DFT results

C2CeLiN4 (P21/m) by r2SCAN shifted to the HSE06 gap -> photon energy hν at the 1 per micron onset of direct absorption 3.78 eV, calculated absorption edge offset above Eg 0.03 eV, photon energy hν at the 10 per micron onset of direct absorption 5.84 eV, direct-transition absorption coefficient α(589 nm) 0.00 per μm, photovoltaic efficiency limit of a 0.5 μm film from direct optical transitions 0.3 %
NaLi2Sc3S6 (C2/m) by r2SCAN shifted to the HSE06 gap -> photon energy hν at the 1 per micron onset of direct absorption 3.48 eV, calculated absorption edge offset above Eg 0.86 eV, photon energy hν at the 10 per micron onset of direct absorption 3.58 eV, direct-transition absorption coefficient α(589 nm) 0.00 per μm, photovoltaic efficiency limit of a 0.5 μm film from direct optical transitions 1.1 %
C10H10N2O8 (P-1) by r2SCAN+rVV10 shifted to the HSE06 gap -> photon energy hν at the 1 per micron onset of direct absorption 3.56 eV, calculated absorption edge offset above Eg 0.07 eV, photon energy hν at the 10 per micron onset of direct absorption 3.72 eV, direct-transition absorption coefficient α(589 nm) 0.00 per μm, photovoltaic efficiency limit of a 0.5 μm film from direct optical transitions 1.0 %
Cs2RbMgBr5 (Immm) by r2SCAN+rVV10 shifted to the HSE06 gap -> photon energy hν at the 1 per micron onset of direct absorption 5.17 eV, calculated absorption edge offset above Eg 0.26 eV, photon energy hν at the 10 per micron onset of direct absorption 6.05 eV, direct-transition absorption coefficient α(589 nm) 0.00 per μm, photovoltaic efficiency limit of a 0.5 μm film from direct optical transitions 0.0 %